formula & symmetry & method & remark & result \\
\hline
(010) orthorhombic Be₂HgSe₃ surface & Fdd2 & r²SCAN+rVV10 & - & electron affinity χ from a semilocal functional 3.85 eV; ionisation potential from a semi-local functional 5.88 eV \\
Pr4Rh3Cu & Pmm2 & r²SCAN+rVV10 & - & atomic volume 23 Å^3/atom \\
hexagonal AlSb₃Zr₅ & P6₃/mcm & r2SCAN & - & atomic volume 21 Å^3/atom \\
(11-21) hexagonal CuDyIn surface & P-62m & the study of adsorption in BEEF-vdW (on RPBE's structures) & - & σ(E_ads) of OH from the BEEF-vdW ensemble 0.26 eV; standard deviation of the chlorine adsorption energy over the BEEF-vdW ensemble 0.17 eV; BEEF-vdW ensemble uncertainty in the adsorption energy difference between Cl and OH 0.13 eV \\
(20-3) monoclinic Hf₂N₄Zr₃ surface & C2/m & r2SCAN & - & vacuum work function 2.7 eV \\
triclinic Cd₇Hg₈MoSe₈Te₈ & P1 & r²SCAN+rVV10 & - & maximum on-site magnetic moment 2.51 μB; magnetic polarization J 0.00 T; magnitude of the spin polarization at the Fermi level 0.00 %; energy advantage of parallel spin alignment over the best alternative arrangement -6 meV per magnetic atom \\
trigonal Cu₂Ni₇ & P-31m & r2SCAN & 64% if the elements aren't told apart & largest {hkl} Wulff area fraction 45 % \\
Hf2ZrSi2 & Pmc21 & r2SCAN & - & shear modulus G 102 GPa; Young's modulus 249 GPa \\